First-principles data

## rutile GeO$_2$ (P4$_2$/mnm), point defect P$_\text{O}$
HSE results
remark: not checked against measurements
emission linewidth at 300 K for hole capture by the -1 charge state: 0.67 eV

## aminated monoclinic HfO2(001), with 3.8 bridging NH2 and 3.8 bridging OH per nm², after replacing 3.8 NH2 per nm² by Cl, 1.05 nm² cell
r2SCAN+rVV10 results
remark: the starting surface has a lower form
HOMO level of the slab's upper half relative to vacuum: -7.54 eV
conduction band minimum of the slab's upper half relative to vacuum: -3.13 eV

## free-standing (001) slab of monoclinic (P21/c) ZrO$_2$ with 6 cation layers, with 2 × (O replaced by 2 F) on each face per 27 Å² cell
r2SCAN+rVV10 results
remark: not checked against measurements
d_1,2 (cation layers numbered from the surface, mean of both surfaces): 2.620 Å
d_2,3 (cation layers numbered from the surface, mean of both surfaces): 2.592 Å
d_3,4 (cation layers numbered from the surface, mean of both surfaces): 2.600 Å

## amorphous SiOCN (hydrogen content 11 at.%, cell composition Si$_{40}$O$_{40}$N$_{18}$C$_{10}$H$_{14}$), reaction Si-C + HF → Si-F + H-C of one molecule with one Si-C bond, at one 1.98 Å bond picked for a low product, with the attacked Si bonded to 3 O and 1 C, and the leaving C to 2 H and 2 Si at angles of 101°, 102° and 140° to the bond, with the molecule beside it, before it reacts
r2SCAN+rVV10 results
remark: the glass is a bond-switching model
r(Si_attacked–C_leaving): 1.98 Å
r(Si_attacked–F_molecule): 4.94 Å
separation of the migrating hydrogen from the molecule-derived fluorine: 0.95 Å
r(leaving C···transferred H): 4.20 Å

## step in which adsorbed WBr$_2$ and adsorbed H react to give adsorbed WBr and adsorbed HBr on W(110)
rev-vdW-DF2 results
remark: this method puts whole depositions too far uphill
surface reaction energy ΔE, each adsorbate in its own cell: 2.52 eV

## gas-phase dissociation AlMeCl⁻ → AlMe + Cl⁻
ωB97M-V//ωB97X-D3(BJ) results
remark: not checked against measurements
fragmentation energy at 0 K: 1.51 eV

## low-density amorphous InGaZnO$_4$ (4.75 g/cm³), O atom (bonded to 2 In and 1 Ga; 2.47 Å from the defect) at interstitial H (charge -1; as a hydroxyl; nearest metals Ga at 2.4 Å, Zn at 2.6 Å, In at 2.8 Å, Zn at 3.3 Å and Zn at 3.4 Å)
r²SCAN results
remark: not checked against measurements; a learned potential made the glass; metals trap two of the electrons, and in HSE06 such forms are almost never as stable as charge +1; includes a lasting rearrangement of the glass; without the cell's charged background, about 0.2 eV higher per unit of positive charge; with the core hole its sign may differ
initial-state O 1s core-level shift (CLS) from the mean O binding energy in the defect-free film: -0.63 eV
O 1s binding energy shift in the initial-state approximation, relative to the same atom without the defect: -0.32 eV

## excess hydrogen atom in a-Ir$_{45}$Ta$_{55}$, in one cell, at the highest saddle of the easiest endless path, with nearby atoms Ir 1.70, Ta 1.86, Ta 1.86 Å away
r²SCAN results
remark: a learned potential made the glass
imaginary vibrational frequency of H in the fixed host (lowest of three modes): 640 cm⁻¹
intermediate of the three vibrational eigenfrequencies of the H atom in a static host: 1681 cm-1
hydrogen vibrational wavenumber in the fixed host (highest of three modes): 1745 cm-1

## Sn_4 on clean MgO(100), lowest form found, unreacted with the surface
r2SCAN+rVV10 results
remark: this method missed its lab check; the flat form isn't level
energy gain per atom on clustering of isolated adatoms (positive if clustering is favourable): 1.24 eV
energy cost of splitting off one atom as an isolated adatom: 2.12 eV
E$_b$ = (E$_{slab}$ + n E$_{atom}$ − E$_{cluster}$/slab)/n: 2.76 eV
energy to split into supported clusters of 2 and 2 atoms: 1.66 eV

## Si(110) with adsorbed H covering the rest of the surface, band of the antisymmetric N-H stretch of NH2 bonded to Si (one mode per cell) at the reacting site after the step NH3(g) → NH2* + H* (at two bonded surface atoms (bare Si and bare Si)), 1.3 nm² cell
r2SCAN+rVV10 results
remark: the product may have lower forms
harm. freq.: 3592 cm-1
anharmonic vibrational frequency in the Morse approximation: 3432 cm-1
harmonic wavenumber with deuterium substituted for hydrogen: 2648 cm-1

## a-In-Zn-O (cation ratio In:Zn = 1:5), O atom (bonded to 2 In and 2 Zn; 3.95 Å from the defect) at interstitial H (charge -1; as a hydroxyl; nearest metals In at 2.3 Å, Zn at 2.4 Å, Zn at 2.5 Å, Zn at 2.5 Å and Zn at 2.6 Å)
r²SCAN results
remark: such values missed their lab check; a learned potential made the glass; metals trap two of the electrons, and in HSE06 such forms are almost never as stable as charge +1
C_Q (e²qQ/h) of ¹⁷O: -2.34 MHz
asymmetry η$_Q$ of the quadrupole coupling tensor: 0.49

## hafnon (HfSiO$_4$), point defect Cu$_\text{Hf}$, in its lowest form at each charge
HSE results
remark: not checked against measurements
charge-state transition level (2-/3-) referenced to the VBM: 5.25 eV
dε(-2/-3)/dP, referenced to the VBM: 59 meV/GPa
pressure coefficient of the depth of the (-2/-3) charge transition level below the conduction band edge: -34 meV/GPa

## amorphous Si$_3$N$_4$ with 4.3×10¹⁴ cm⁻² NH$_2$ and 4.3×10¹⁴ cm⁻² NH, reaction Ru(tmm)(CO)3 → Ru(tmm)(CO)2* + CO (Ru(tmm)(CO)3 = tricarbonyl(trimethylenemethane)ruthenium) at a full inhibitor layer of trichloro(propyl)silane (bound by Si(nPr)Cl3 + H* → SiC3H7Cl2* + HCl; 2.6 per nm²), 1.16 nm² cell, gas at 10 Pa
transition-state theory on optB88-vdW//r2SCAN+rVV10 results
remark: not checked against measurements; its edge-sharing tetrahedra may be unusually reactive; one patch of a glass that a learned potential made; the slab has a lower form; with estimated vibrations
log10(k$_{des}$/s⁻¹) of the gaseous product at 250 °C: 12.9

## monoclinic (P21/c) ZrO2 with Al on 12.5% of the cation sites and compensating vacancies on 3.12% of the O sites, with the dopants filling adjacent cation planes in turn, normal to the polar phase's a axis, stress-free, Zr28Al4O62 cell
r²SCAN results
remark: not checked against measurements
mean electronic dielectric constant: 4.61

## Al(N(CH3)2)(CH3)2 adsorbed on Mo(111)
RPBE//rev-vdW-DF2 results
remark: the same calculation in rev-vdW-DF2 missed its lab check on binding energies
harmonic ΔG$_{ads}$ at 200 °C, 10 Pa: -0.51 eV
harmonic ΔG$_{ads}$ at 300 °C, 10 Pa: -0.20 eV
harmonic ΔG$_{ads}$ at 400 °C, 10 Pa: 0.11 eV

## hydroxylated α-Al2O3(0001), with 15.3 bridging OH per nm², band of the O-H stretch of weakly hydrogen-bonded OH bonded to two Al (2 modes per cell) at the reacting site after the step O-H* + SiMe3(NMe2) → O-SiMe3* + HNMe2, 1.4 nm² cell
r2SCAN+rVV10 results
remark: not checked against measurements; the product may have lower forms
IR band intensity per simulation cell (electric field along the surface normal): 99 km/mol

## yttrium–gold neutral-atom pair in isolation, lowest electronic state found
scalar-relativistic r2SCAN results
HOMO level at 0.35 Å separation: -4.46 eV
HOMO level at 0.4 Å separation: -2.70 eV
HOMO level at 0.45 Å separation: -3.04 eV
HOMO level at 0.5 Å separation: -2.56 eV
HOMO level at 0.6 Å separation: -2.71 eV
HOMO level at 0.7 Å separation: -3.23 eV

## clean Rh(111) surface, C atom (bonded to 3 H and C; 3.4 Å above the adsorbate-free surface's top heavy atom; one of 3 alike) of intact adsorbed Si(OEt)4, coverage 1.01 per nm²
r2SCAN+rVV10 results
C-H bond length (min): 1.09 Å
longest C–H bond: 1.10 Å
r(C-C): 1.51 Å

## clean Co(0001) surface, reaction Ru(tmm)(CO)3 → C7H5O3Ru* + H* (by C-H scission; Ru(tmm)(CO)3 = tricarbonyl(trimethylenemethane)ruthenium) at a full inhibitor layer of 3-hexyne (bound by hexyne → C6H9* + ½ H2; 3.4 per nm²), 1.47 nm² cell, gas at 10 Pa
transition-state theory on r2SCAN+rVV10 results
remark: not checked against measurements; from a constrained structure, not a true saddle; the top may be a constrained point on the way into the layer; with estimated vibrations
Arrhenius activation energy for reaction from the adsorbed state (250 °C): 2.28 eV
log10 of the forward prefactor in s⁻¹ at 250 °C, with the adsorbed state as the initial state: 11.3
log10(k/s⁻¹) from the adsorbed state at 250 °C: -10.7
log10 of the backward rate constant (s⁻¹) at 250 °C: 9.0
log10 of the reactive sticking probability at 250 °C: -24.4

## clean Ir(111) surface, surface Ir atom (bonded to 9 Ir, and to N and Si of the adsorbate; level with the adsorbate-free surface's top heavy atom) beside reacted trisilylamine (split into H3NSi3 (on Ir) and 6 × H (on Ir)), coverage 0.98 per nm²
PBEsol ΔSCF on r2SCAN+rVV10 geometries results
remark: its lab check passed, but had no case like this; other products may be lower
binding energy of the Ir 4f7/2 photoemission line (zero at the Fermi level, calibrated using one measured line): 60.78 eV
Ir 4f7/2 BE shift from the substrate signal: -0.03 eV

## amorphous In-Ga-Zn oxide (In:Ga:Zn = 3:1:1), O atom (bonded to 4 In; 3.42 Å from the defect) at an O vacancy (charge +2; the missing O was bonded to 4 In; nearest metals In at 2.3 Å, In at 2.4 Å, In at 2.5 Å, In at 2.6 Å and In at 3.6 Å)
r²SCAN results
remark: not checked against measurements; a learned potential made the glass; without the cell's charged background, about 0.2 eV higher per unit of positive charge; with the core hole its sign may differ
initial-state O 1s core-level shift (CLS) from the mean O binding energy in the defect-free film: 0.33 eV
O 1s binding energy shift in the initial-state approximation, relative to the same atom without the defect: 0.30 eV

## non-polar orthorhombic (Pbcn) HfO2 with Zr on 25% of the cation sites, with the dopants filling adjacent cation planes in turn, normal to the polar phase's c axis, stress-free, Hf24Zr8O64 cell
r2SCAN+rVV10 results
minimum pseudocubic lattice parameter: 4.924 Å
length of the middle pseudocubic axis: 5.207 Å
longest pseudocubic lattice constant: 5.707 Å

## strontium–mercury neutral-atom pair in isolation, lowest electronic state found, relative to the separate atoms
scalar-relativistic LDA results
remark: not checked against measurements
two-body interaction energy at 1.4 Å separation: 49.72 eV
two-body interaction energy at 1.5 Å separation: 34.21 eV
two-body interaction energy at 1.6 Å separation: 23.89 eV
two-body interaction energy at 1.8 Å separation: 12.03 eV
two-body interaction energy at 2 Å separation: 6.219 eV
two-body interaction energy at 2.2 Å separation: 3.303 eV

## SiHCl2 adsorbed on Si-terminated CoSi2(111)
RPBE//rev-vdW-DF2 results
remark: the same calculation in rev-vdW-DF2 missed its lab check
energy of formation from HCl(g), SiH$_4$(g) and H$_2$(g): -1.74 eV